Computed values

methylated amorphous SiO2 (a model of SiOCH), with 2.8 Si-CH3 and 1.4 OH per nm², carrying the product of O-H* + Mo(NMe2)4 → O-Mo(NMe2)3* + HNMe2, H2 adsorbed, 1.45 nm² cell / optB88-vdW//r2SCAN+rVV10 (remark: not checked against measurements; a bond of the adsorbed molecule is much longer than in the gas; one patch of a glass that a learned potential made; the slab may have a lower form) / molecular adsorption energy (negative if bound): -0.21 eV
clean (111) surface of copper, bis(hexafluoroacetylacetonato)copper adsorbed on a full inhibitor layer of butanethiol (bound by BuSH → C4H9S* + ½ H2; 6.1 per nm²), less one molecule per cell,, 1.48 nm² cell / optB88-vdW//r2SCAN+rVV10 (remark: not checked against measurements; the adsorbed precursor is ionized, so this holds only at about one per cell) / molecular adsorption energy (negative if bound): -1.56 eV
amorphous MoO3 with 4.1 OH/nm² (model of the native oxide on Mo), MoCl5 adsorbed on a full inhibitor layer of bis(dimethylamino)dimethylsilane (bound by SiMe2(NMe2)2 + H* → SiC4H12N* + C2H7N; 2.0 per nm²), less one molecule per cell,, 1.46 nm² cell / optB88-vdW//r2SCAN+rVV10 (remark: not checked against measurements; it binds more strongly between the inhibitors; one patch of a glass that a learned potential made) / molecular adsorption energy (negative if bound): -1.51 eV
O-terminated TiN(111) with 1 ML O on the sites of the next N layer and H on 1/3 of the O atoms, bis(ethylbenzene)molybdenum adsorbed, 1.62 nm² cell / r2SCAN+rVV10 (remark: not checked against measurements) / molecular adsorption energy (negative if bound): -1.35 eV